crystal; space group; method; result
Ag₂NiS₆Ti₂; P3̄1m, no. 162; HSE06; calculated minimum direct energy gap 1.51 eV
CaCl₆CsU; P3̄1c, no. 163; HSE06; calculated minimum direct energy gap 3.40 eV
K₄Ti₂(O₂)₂F₈·H₂O; C2/c, no. 15; HSE06; "calculated minimum direct energy gap 4.67 eV; calculated band gap with SOC 4.67 eV"
Ca₂MgO₆Pu; P2₁/c, no. 14; HSE06; calculated minimum direct energy gap 2.52 eV